First-principles data

formula	symmetry	system	theory	remark	result
wurtzite GaN	P63mc	B on Ga's site next to F on N's site, charge +1, spin 1/2, about C1 symmetry, nucleus: Ga with 3 N at 1.95 to 1.96 Å, with the most spin	DD-PBE0 on HSE06 geometries	this charge is never the stable one	nuclear quadrupole coupling constant (NQCC) of gallium-69 28.1 MHz; integrated spin magnetization in the atom's Voronoi volume 0.363 electrons
rutile tin dioxide	P42/mnm, No. 136	Bi_{Sn}, spin-polarized, total moment 1 μB at charge state 0 and 0 μB at charge state -1	HSE06 + one-dimensional multiphonon theory	other routes probably dominate; such values missed their lab check badly, and real capture can be far faster	hole capture cross-section σ_p at room temperature via direct multiphonon emission, defect charge q = -1 before capture 2e-23 cm²; hole capture cross-section σ_p at 150 K via direct multiphonon emission, defect charge q = -1 before capture 7.3e-24 cm²; hole capture cross-section σ_p at 450 K via direct multiphonon emission, defect charge q = -1 before capture 1.3e-22 cm²; direct multiphonon rate coefficient for hole capture at room temperature into the defect with initial charge q = -1 2e-16 cm³/s; thermal activation energy of σ_p near 300 K, hole capture by the defect in charge state -1 0.09 eV
molybdenum disilicide	I4/mmm, No. 139	(001) cleavage through a layer of substitutional Ni on Mo sites, C11b-type structure, Ni coverage 2.44 nm⁻² (1 per 4 in-plane primitive cells), neutral supercell, cut across a 1.33 Å interplanar gap, both faces Si-terminated	r2SCAN	-	rigid-body separation energy E_sep at a crack opening of 2.2 Å 4.053 J/m^2; rigid separation energy in the large-separation limit 4.397 J/m^2
CuCl(110)	-	reaction Cu* + Cl* + TMEDA(g) → Cu vacancy + CuCl(TMEDA)(g) (TMEDA = tetramethylethylenediamine) at a top Cu atom (originally bonded to 3 Cl), 1.60 nm² surface cell	HSE06-D3(BJ)//r2SCAN+rVV10	not checked against measurements; the whole slab distorted, so it may not be the real surface	overall ΔE per removed atom 0.88 eV
zinc-blende GaP	F-43m	Si on Ga's site next to Si on Ga's site, charge +1, C2v symmetry, local vibrational mode: the 6th highest of 6, mostly of atoms other than the defect's Si and Si, in a phonon gap	r2SCAN	its lab check passed, but had no case like this; a nearby empty level may soften the modes too much	wave number within the harmonic approximation 306 cm-1; harmonic frequency with ³⁰Si replacing ²⁸Si at both Si sites of the defect 305 cm-1
ScAl	Pm-3m	Os on Sc's site	optB86b-vdW on r2SCAN geometries	not checked against measurements	solution energy of Os relative to bulk Os and bulk Sc 1.17 eV
2H-molybdenum ditelluride	-	Ir_{Mo}, chemical potentials referenced to the elemental phases	rev-vdW-DF2 with HSE06 band edges	not checked against measurements	defect formation energy E^f for a mid-gap Fermi level 1.72 eV; lowest-formation-energy charge state at midgap 0.00 e
reaction NH3* → NH2* + H* on Al-terminated D023-ZrAl3(110)	-	-	rev-vdW-DF2	-	d(N–H) at the transition state for the bond being cleaved 1.55 Å; magnitude of the TS imaginary frequency with the slab atoms held fixed 1023 cm-1; Q_ads^TS (Bader, net) -0.99 e; ΔZPE‡ (forward) -0.25 eV
sellaite (magnesium fluoride)	-	Ir_{Mg}	r2SCAN	-	distance between Ir and its nearest neighbor F in the -1 charge state 2.15 Å; Ir dopant offset from the lattice site at q = -1 0.01 Å; distance between Ir and its nearest neighbor F in the -2 charge state 2.01 Å; Ir dopant offset from the lattice site at q = -2 0.97 Å; distance between Ir and its nearest neighbor F in the -3 charge state 2.07 Å; Ir dopant offset from the lattice site at q = -3 1.03 Å
Ge-O bond scission in GeF3-OSi(OH)3 (Ge silicate cluster model) by H2O2 in water without O-O bond cleavage	-	1 M etchant, 3 more waters treated explicitly, associative channel	ωB97M-V/SMD//B3LYP-D4	this method missed its lab check	ΔG(isolated reactants → Ge–O cleavage TS4) at 25 °C 3.0 kJ mol⁻¹; Gibbs free energy of the product complex relative to the separated reactants at 25 °C -1.0 kJ mol⁻¹
Ti2AlC	P63/mmc	P trapped at a vacancy of Al, P next to 6 Ti and 6 Al	r2SCAN	rough, from a coarse k-mesh	V_rel -7.5 Å3
bare InAs(110)	-	Zn atom (in C2H5Zn; bonded to C, and to As of the surface) of the adsorbed product of the step ZnEt2 → ZnEt* + Et*, coverage 0.64 per nm²	r2SCAN on r2SCAN+rVV10 geometries	the product may have lower forms	ground-state QTAIM charge of Zn 0.62 e; Bader charge of Zn with the core hole (hole charge included) 0.99 e; increase in the adsorbate's Bader electron population with the core hole (an overestimate of the charge transfer) 0.46
platinum dialuminide	Fm-3m, No. 225	bound Ar–vacancy pair, with the vacancy on the Pt site,, Ar coordinated by 8 Al, vacancy formation energy included, Ar referenced to Ar gas and removed Pt to elemental Pt	PBEsol on rescaled r2SCAN geometries	not checked against measurements	solution energy E_sol excluding zero-point energy 6.28 eV; ZPE-corrected solution energy (ZPE from r2SCAN) 6.30 eV
a Si vacancy near the interface of Si4O5N2 on Si(001)	-	1.0 Å into the Si from interface 1, at a site bonded to 1 O + 3 Si, Fermi level at the VBM of Si, against Si	HISS	one site in one model; a nearby site is lower; a lower state of another sort isn't counted; not checked against measurements	defect formation energy E_f for q = -1 5.05 eV
the product complex of the gas-phase ligand exchange Ni(dmap)2 + SiH(CH3)3 → NiH(dmap) + Si(CH3)3(OCH(CH2N(CH3)2)(CH3))	-	singlet; dmap: 1-dimethylamino-2-propoxide	ωB97M-V//ωB97X-D3(BJ)	not checked against measurements	ΔH_298 with respect to the isolated reactants -48.3 kJ mol⁻¹
a-In–Ga–Zn–O with cation ratio In:Ga:Zn = 3:1:1	-	O atom (bonded to 3 In and 1 Ga; 3.51 Å from the defect) at interstitial H (charge -1; as a hydroxyl; nearest metals Ga at 2.5 Å, In at 2.7 Å, Ga at 2.7 Å, In at 2.9 Å and Ga at 3.1 Å)	LAK on r2SCAN geometries	such values missed their lab check; a learned potential made the glass; it may ionize in a larger cell; metals trap two of the electrons, and in HSE06 such forms are almost never as stable as charge +1; includes a lasting rearrangement of the glass	C_Q (e²qQ/h) of ¹⁷O 3.89 MHz
outward diffusion of P at the Si-terminated TaSi2(10-12) surface	-	1.0 P atoms/nm², from its most stable site up to 2.15 Å deep to that on the surface	BEEF-vdW on rescaled rev-vdW-DF2 geometries	not checked against measurements; a host atom moved far off its site; metastable, as a structure with a displaced host atom lies over 1 eV lower	E_a (overall, without ZPE) 0.29 eV
uncoated beta-Mo2N(001)	-	ordered monolayer of the amine C8H19N (R-NH2 → RNH2*, R = octyl), areal density 5.54 nm⁻², 1-molecule supercell	rev-vdW-DF2	this kind of calculation missed its lab check; r2SCAN+rVV10's magnetism here may be an artefact	molecular layer thickness, taken as the vertical distance from the uncoated surface's top atom to the layer's top atom, H not counted 11.4 Å
atomic H adsorbed on Al/Sc-terminated Al3Sc(111) precovered with 10.3 Sc per nm²	-	1.16 nm² cell	RPBE//rev-vdW-DF2	the same calculation in rev-vdW-DF2 missed its lab check on clean surfaces; the program warned about an electronic state	energy of formation from H2(g) -0.89 eV; adsorption energy difference from the bare surface (positive if weaker) -0.59 eV
Si3H8(ads) → SiH3SiH2(ads) + SiH3(ads) on NiSi2(111) (Si termination, Ni precoverage 15.6 nm⁻²)	-	surface cell area 1.15 nm²	r2SCAN+rVV10//rev-vdW-DF2	the same calculation in rev-vdW-DF2 missed its lab check on clean surfaces' barriers; an adsorbate has partly split; it may split as it lands; the barrier may be far too high, as the path may not begin at the reactant's lowest pose; the saddle is mainly another motion than the bond's breaking	energy barrier for the surface reaction from the adsorbed initial state 0.74 eV
reaction Hf(N(CH3)2)3(NH2)(Cp)* → Hf(HN(CH3)2)(N(CH3)2)2Cp(NH)* on Hf/N-terminated HfN(100)	-	-	RPBE//rev-vdW-DF2	this method puts whole depositions too far uphill	ΔE_r (each adsorbed species calculated separately) -0.45 eV
H + Si(CH3)4 → H2 + Si(CH2)(CH3)3 (abstraction, gas phase)	-	-	ωB97X-D3(BJ)	-	molar reaction entropy Δ_rS at T = 298 K and p = 1 bar 48.9 J/(mol K); ZPE correction to ΔH_rxn -9.9 kJ mol⁻¹
decomposition of the NiCl adsorbate to Ni and Cl adatoms on aluminum-terminated NiAl(100)	-	-	harmonic transition-state theory on r2SCAN+rVV10//rev-vdW-DF2	the same calculation in rev-vdW-DF2 missed its lab check on barriers	log₁₀ of the forward rate constant k_f (s⁻¹) at 200 °C 8.2; log₁₀ of the forward rate constant k_f (s⁻¹) at 300 °C 9.0; log₁₀ of the forward rate constant k_f (s⁻¹) at 400 °C 9.5; log10(k_rev/s⁻¹) at 300 °C, per site at unit coverages 9.6
rhodium silicide	Pnma, No. 62	He_{i} diffusion, He replacing Si by kick-out, maximum-energy transition state for migration along [010], coordination of He: 4 Si + 5 Rh, host Si shifted off lattice sites	r2SCAN	-	shortest helium-silicon distance 2.15 Å; shortest helium-rhodium distance 2.18 Å; off-centre distance of helium from the closest ideal silicon site (vacated) 1.37 Å; He hop length 1.59 Å
dimerized Si(100) (2×1) fully covered by OH/H pairs, one per dimer, with the OH groups in line along one side of the row	-	C atom (in a molecule with no bond to the surface; bonded to 2 H, O and C) of intact adsorbed SiMe3(OEt), at a coverage of 0.85/nm²	PBEsol ΔSCF on r2SCAN+rVV10 geometries	not checked against measurements; the surface is metastable, as it has a lower form	core-level C 1s binding-energy shift (relative to C bonded to 2 H, O and C in gaseous SiMe3(OEt)) -0.30 eV
α-cristobalite SiO2(101) surface with 4.9 single silanol groups per nm²	-	In atom (in CH5InN; bonded to N and C, and to 2 O of the surface) of the adsorbed product of the step O-InMe2* + NH3 → O-InMe(NH2)* + CH4 (earlier: InMe3 binds at O-H and loses Me as CH4), at a coverage of 0.61/nm²	PBEsol ΔSCF on r2SCAN+rVV10 geometries	not checked against measurements; the product may have lower forms	BE(In 3d5/2) − BE(In 3d5/2, In bonded to 3 C in gaseous InMe3) 0.58 eV
hexagonal lanthanum oxide	-	Ge_{La}, spin-polarized, total moment 1 μB at charge state -2 and 0 μB at charge state -3	HSE06	one charge is never the lowest (negative U); it has rearranged away from the named sites	mass-weighted displacement ΔQ between charge states -2 and -3 3.64 amu^½ Å; maximum atomic displacement between charge states -2 and -3 0.19 Å
interstitial H in a non-crystalline Ga-Sn-Zn mixed oxide (Ga:Sn:Zn = 1:2:4 by moles of metal)	-	mean value over the sites	HSE06 (relaxed in HSE06)	a learned potential made the glass; not checked against measurements	E_rel of OH next to two trapped electrons (charge -1, hydride taken as zero) -1.10 eV
HfZrO4	Pc	Mg on Hf's site next to interstitial H, net spin 1 μB at charge +2 and 0 μB at charge +1, in a metastable form at charge +1	HISS	such values missed their lab check	Franck–Condon relaxation energy in charge state +2 after a vertical transition from charge state +1 1.47 eV; dimensionless Huang–Rhys coupling constant S for the defect relaxing in charge state +2 from its charge +1 geometry 40; effective phonon energy at charge +2, +2/+1 configuration coordinate 33 meV; Franck–Condon relaxation energy in charge state +1 after a vertical transition from charge state +2 1.50 eV; dimensionless Huang–Rhys coupling constant S for the defect relaxing in charge state +1 from its charge +2 geometry 39; effective phonon energy at charge +1, +2/+1 configuration coordinate 34 meV
SrHfO3 (perovskite, 8 f.u.) with W-for-Hf substitution (×1) and Sr vacancy (×1)	-	0 K clamped monodomain response, lowest-energy atomic arrangement found, zero-stress geometry in P1, axes a_pc ≤ b_pc ≤ c_pc	r2SCAN+rVV10 with PBEsol's Born charges and ε∞	this method missed its lab check; the cell is polar, so this may be a frozen ferroelectric's response	average static permittivity ⟨ε_s⟩ 36.1; zero-frequency relative permittivity along a 39.4; total (electronic + ionic) dielectric constant along b 36.4; c-axis static κ 32.5
breaking of the In-O bond in a cluster model of In2O3, In(OH)2(H2O)-OIn(OH)2(H2O), on reaction with OH⁻ in the aqueous phase	-	with 3 extra water molecules treated explicitly, 1 mol L⁻¹ etchant, via hydrolysis	B3LYP-D4/C-PCM	this method missed its lab check; the metal has fewer neighbors than in many solids, so may react far more easily than its film; the metal may hold too few waters; ωB97M-V's barriers on metals are below measured ones; forms with a further bridge, which can be much lower, were left out	G(top) − G(bottom) at 25 °C for the two points that set the ωB97M-V barrier 23.6 kJ mol⁻¹
the gas-phase dissociation LaCl2(NEt2)⁻ → LaCl(NEt2)⁻ (rearranged) + Cl	-	-	ωB97M-V//ωB97X-D3(BJ)	not checked against measurements	energy change on dissociation at 0 K 5.43 eV